DFT results

- rocksalt hafnium(III) nitride, Li_Hf, 25% Li: rSCAN mean density of states in a window of roughly ±0.4 eV centred on EF 0.114 states/eV per atom
- TaHf2S4Se2 in P-3m1, P_S (site 2 of 2), 1 in 16: HSE06+D3(BJ) mean density of states in a window of roughly ±0.4 eV centred on EF 0.204 states/eV per atom
- Fe5Ge in P-3m1, neutral V_Ge, 36-atom cell: r²SCAN mean density of states in a window of roughly ±0.4 eV centred on EF 0.524 states/eV per atom, DOS spin polarization near EF -32.62 %, total magnetization of the cell 79.09 μ_B, maximum local spin moment 3.002 μ_B
- NiTb2As2 in P63/mmc, P_As (3-fold site), 1 in 12: PBEsol mean density of states in a window of roughly ±0.4 eV centred on EF 2.623 states/eV per atom, DOS spin polarization near EF -88.68 %, total magnetization of the cell 72.31 μ_B, maximum local spin moment 5.892 μ_B